Calculated properties

orthorhombic (Pca2_1) Hf0.5Zr0.5O2(001) ferroelectric capacitor with Cr(110) electrodes at zero bias, monodomain ferroelectric 8 cation layers thick, bcc Cr strained to be commensurate with it, ordered cation sublattice, sharp interfaces, zero of polarization at cubic fluorite by r²SCAN+rVV10 (remark: not checked against measurements) → average out-of-plane polar displacement of cations relative to anions in the bulk 0.29 Å